[r²SCAN] potassium lithium fluoride (KLiF2) [Cmcm]: theoretical band gap = 7.71 eV
[rev-vdW-DF2] As16 P2 S15 Si15 [P1]: theoretical band gap = 0.38 eV